ordered Si0.5Ge0.125Sn0.375 (Cm) by DFT-PBEsol -> density of states within about 0.2 eV of the Fermi level 0.038 states/eV per atom